Task: estimate the SOGGA11 result for IrNiCuAl (F-43m).
Answer: elastic stiffness c44 110.9 GPa and Poisson's ratio (Hill) 0.355

Q: What does WC give for ScPdP (No. 216)?
A: The elastic stiffness c44 is 61.97 GPa, the Poisson's ratio (Hill) is 0.353, the aggregate compressional wave velocity VP is 5.678 km/s, the transverse wave speed cT in a polycrystalline solid is 2.704 km/s and the Debye temperature from elastic constants is 349.2 K.

Q: What does MACE-MPA-0 (machine-learned potential) give for La₂RhSe (No. 123)?
A: The elastic stiffness c44 is 19.85 GPa, the Poisson's ratio (Hill) is 0.326, the aggregate compressional wave velocity VP is 3.754 km/s, the transverse wave speed cT in a polycrystalline solid is 1.908 km/s and the Debye temperature from elastic constants is 210.9 K.

Q: What does PET-OMat-S (machine-learned potential) give for AgPt₂Zn (No. 119)?
A: The elastic stiffness c44 is 59.64 GPa, the Poisson's ratio (Hill) is 0.394, the aggregate compressional wave velocity VP is 3.759 km/s, the transverse wave speed cT in a polycrystalline solid is 1.572 km/s and the Debye temperature from elastic constants is 211.2 K.

Q: What does vdW-DF give for half-Heusler TiRhSb?
A: The elastic stiffness c44 is 50.19 GPa, the Poisson's ratio (Hill) is 0.334, the aggregate compressional wave velocity VP is 5.060 km/s, the transverse wave speed cT in a polycrystalline solid is 2.527 km/s and the Debye temperature from elastic constants is 309.3 K.

Task: estimate the PET-OMAD-S (machine-learned potential) result for Ru₄RhAl₅ (No. 83).
Answer: elastic stiffness c44 121.3 GPa, Poisson's ratio (Hill) 0.280, aggregate compressional wave velocity VP 6.473 km/s, transverse wave speed cT in a polycrystalline solid 3.576 km/s and Debye temperature from elastic constants 502.9 K

Task: estimate the PET-MAD-S 1.6 (machine-learned potential) result for In₅GaAs₃Sb₃ (No. 156).
Answer: elastic stiffness c44 21.11 GPa, Poisson's ratio (Hill) 0.294, Vickers hardness predicted by an empirical model 3.504 GPa, aggregate compressional wave velocity VP 3.784 km/s, transverse wave speed cT in a polycrystalline solid 2.042 km/s and Debye temperature from elastic constants 216.8 K

Task: estimate the rVV10 result for InZn₃GaSe₆ (No. 160).
Answer: elastic stiffness c44 12.54 GPa and Poisson's ratio (Hill) 0.340